Computed values

Task: estimate the PET-OMAD-S (machine-learned potential) result for CuIn3Sb2Te2 (P-4m2) (-1% uniaxial strain along [100]).
Answer: lowest optical phonon frequency at Γ (imaginary shown as negative) 37.03 cm^-1

Task: estimate the r²SCAN result for WRuCoIr (Pmmm).
Answer: lowest optical phonon frequency at Γ (imaginary shown as negative) 95.16 cm^-1

Task: estimate the HISS result for ScZrN2 (P4/mmm) (-1.5% uniaxial strain along [110]).
Answer: lowest optical phonon frequency at Γ (imaginary shown as negative) 253.1 cm^-1

Q: What does MACE-MPA-0 (machine-learned potential) give for epsilon-Ti2N (-1% biaxial strain in the (110) plane)?
A: The lowest optical phonon frequency at Γ (imaginary shown as negative) is 94.12 cm^-1.

Q: What does EAM (force field) give for Pd4Al3 (Immm) (remark: doubtful: it relaxed to a cell whose proportions differ from the given one's by over 8%)?
A: The lowest optical phonon frequency at Γ (imaginary shown as negative) is 45.97 cm^-1.

Q: What does HSE give for Nb2GaAl3 (R-3m) (at 3 GPa)?
A: The lowest optical phonon frequency at Γ (imaginary shown as negative) is 98.95 cm^-1.

Task: estimate the r²SCAN result for TiPdCuAu (I-4m2).
Answer: lowest optical phonon frequency at Γ (imaginary shown as negative) 126.5 cm^-1

Q: What does GGA-PBEsol give for YCuSSe (Cmm2)?
A: The lowest optical phonon frequency at Γ (imaginary shown as negative) is 41.42 cm^-1.